First-principles data

Task: estimate the GGA-PBEsol result for Sn3Pb3S4TeSe (space group Cm).
Answer: energy of mixing from Pb3Sn3S4Se2 and Pb3Sn3S4Te2 in the P3m1 structure 4.293 meV/atom